PBEsol ΔSCF on r²SCAN+rVV10 geometries run on hydroxylated α-Al2O3(1-102), with 4.1 terminal OH and 4.1 bridging OH per nm², surface Al atom (bonded to 5 O, and to Cl of the adsorbate; 1.6 Å below the adsorbate-free surface's top heavy atom) beside reacted HCl (split into Cl (on Al) and H (on O)), coverage 0.82 per nm² (remark: its lab check passed, but had no case like this; its calibration, in a metal, may not carry over; other products may be lower) finished: core-level Al 2p3/2 binding energy (from the vacuum level of the adsorbate-free surface, calibrated to one measured line) = 79.10 eV
r²SCAN ΔSCF on r²SCAN+rVV10 geometries run on hydroxyl-covered monoclinic HfO₂(1̄11) with OH densities of 2.3 nm⁻² (terminal) and 2.3 nm⁻² (bridging), Al atom (in C3H7AlO; bonded to O, and to 3 O of the surface) of the adsorbed product of the step O-H* + O-AlMe(OiPr)* → (O)2Al(OiPr)* + CH4 (earlier: AlMe2(OiPr) monomer binds at O-H and loses Me as CH4), surface coverage 0.76 nm⁻² (remark: its lab check passed, but had no case like this; its calibration, in a metal, may not carry over; the product may have lower forms) finished: core-level Al 2p3/2 binding energy (from the vacuum level of the adsorbate-free surface, calibrated to one measured line) = 78.68 eV
r²SCAN ΔSCF on r²SCAN+rVV10 geometries run on adsorbate-free Al(111), surface Al atom (bonded to 6 Al, and to Cl of the adsorbate; 0.4 Å above the adsorbate-free surface's top heavy atom; one of 2 alike) beside reacted Cl2 (split into 2 × Cl (on Al)), surface coverage 0.91 nm⁻² (remark: its lab check passed, but had no case like this; other products may be lower) finished: core-level Al 2p3/2 binding energy (from the Fermi level, calibrated to one measured line) = 73.01 eV, core-level Al 2p3/2 binding-energy shift (relative to the substrate's own line) = 0.36 eV, initial-state part of the Al 2p3/2 shift (relative to the substrate's own line) = 0.28 eV, final-state (screening) part of the Al 2p3/2 shift (relative to the substrate's own line) = 0.08 eV
r²SCAN ΔSCF on r²SCAN+rVV10 geometries run on AlN(0001), with three F for every four top Al atoms, surface Al atom (bonded to 3 N, and to N of the adsorbate; 1.7 Å below the adsorbate-free surface's top heavy atom) beside intact adsorbed HNMe2, coverage 1.00 per nm² (remark: its lab check passed, but had no case like this; the slab has an unscreened polarization field; the slab's own field lowers the top's lines by roughly 0.55 eV against the substrate's; its calibration, in a metal, may not carry over; a bond of the surface opens) finished: core-level Al 2p3/2 binding energy (from the vacuum level of the adsorbate-free surface, calibrated to one measured line) = 80.14 eV
HSE06 ΔSCF on r²SCAN+rVV10 geometries run on dried a-SiO₂ with strained, exposed Si atoms and 1.4 free OH groups per nm², Al atom (bonded to 3 C, and to O of the surface) of intact adsorbed AlEt3, surface coverage 0.69 nm⁻² (remark: its lab check passed, but had no case like this; one small patch, and a learned potential made the glass; the surface is metastable, as it has a lower form; its calibration, in a metal, may not carry over; at best metastable, as a reacted form is lower) finished: core-level Al 2p3/2 binding energy (from the vacuum level of the adsorbate-free surface, calibrated to one measured line) = 77.59 eV